## TaPd2Ni intermetallic [I4/mmm]
WC results
reflectance at 589 nm: 57.51 %
n at 589 nm: 4.876
extinction coefficient κ (λ = 589 nm): 3.373
n at 193 nm: 1.311
extinction coefficient κ (λ = 193 nm): 2.377

## Ta2Al3 intermetallic [C2/m]
PBEsol results
formation energy from the elements: -0.22 eV atom⁻¹
measured: Ta2Al3 (phase not stated): formation enthalpy -94.6 kJ/mol (298 K, Knudsen effusion mass spectrometry)

## Ga2ZnIr2Co2Fe [P4/mmm], superlattice period 2 + 2
r²SCAN results
K_0: 209 GPa

## Co3Ni3Cu2 [Pmn21], 2 + 2 superlattice
PBEsol results
atomic volume: 10.6 Å^3/atom